First-principles data

hexagonal ruthenium in #194, B atoms dispersed at random in the lattice interstices, mean over directions with stationary atoms, 3.1 defects for every 100 sites of the host lattice | PBEsol + Kubo-Greenwood (remark: not checked against measurements) | electrical resistivity in the T → 0 limit 8.0 μΩ cm | residual electrical resistivity normalized by defect concentration 2.6 μΩ cm per % of sites